Task: estimate the OFR2 result for a Cu-for-Fe substitution in Fe$_2$P$_4$Sr (I4/mmm, no. 139) (1-in-8 replacement) (remark: doubtful: the average over energy may be far from the value at the Fermi level itself, and can even change the other way).
Answer: DOS within ~0.4 eV of E$_F$ 0.565 states/eV per atom

Task: estimate the DFT (PBEsol) result for a Pt-for-Co substitution in CsCl-type cobalt monoaluminide (1-in-16 replacement).
Answer: DOS within ~0.4 eV of E$_F$ 0.559 states/eV per atom

Task: estimate the vdW-DF3-opt1 result for GeTe$_2$Y$_3$ (C2/m, no. 12).
Answer: DOS within ~0.4 eV of E$_F$ 0.356 states/eV per atom

Q: What does SG4 give for a Si-for-Ga substitution in GaNb$_5$Sb$_2$ (C2/c, no. 15) (1-in-4 replacement)?
A: The DOS within ~0.4 eV of E$_F$ is 0.583 states/eV per atom.